C₄₆H₅₄Si₂ (P-1) / r2SCAN+D3(BJ) (remark: doubtful: the cell isn't fully relaxed) / lowest ω_opt(Γ) (< 0 if imaginary): 28.43 cm⁻¹
GdCoPb₅ (P4/mmm) / PBEsol / lowest ω_opt(Γ) (< 0 if imaginary): 39.30 cm⁻¹
C₆H₁₄O₅ (C2), at 4.5 GPa / r2SCAN+D3(BJ) / lowest ω_opt(Γ) (< 0 if imaginary): 73.07 cm⁻¹
ScCu₅Au₄ (C2/m) / SevenNet-0 (machine-learned potential) / lowest ω_opt(Γ) (< 0 if imaginary): 42.21 cm⁻¹